{"compound": "Pca2_1 Hf0.5Zr0.5O2 (100) slab in vacuum (8 cation layers)", "system": "polar axis c, Hf and Zr in alternate planes, in-plane lattice relaxed, with areas as cut, bare, faces named by its polarization as cut", "method": "r2SCAN+rVV10", "remark": "not checked against measurements; the film left that phase as it relaxed, and what it became depends on the search", "lower principal in-plane strain from the bulk's lattice (positive if tensile) [%]": -5.54, "higher principal in-plane strain from the bulk's lattice (positive if tensile) [%]": 7.18, "energy gained by relaxing the in-plane lattice [meV per cation]": 70.7}
{"compound": "Pca2_1 HfO2 (001) slab in vacuum (6 cation layers)", "system": "polar axis c, in-plane lattice relaxed, with areas as cut, bare, faces named by its polarization as cut", "method": "r2SCAN+rVV10", "remark": "not checked against measurements; the film left that phase as it relaxed, and what it became depends on the search", "lower principal in-plane strain from the bulk's lattice (positive if tensile) [%]": -4.52, "higher principal in-plane strain from the bulk's lattice (positive if tensile) [%]": 2.80, "energy gained by relaxing the in-plane lattice [meV per cation]": 61.1}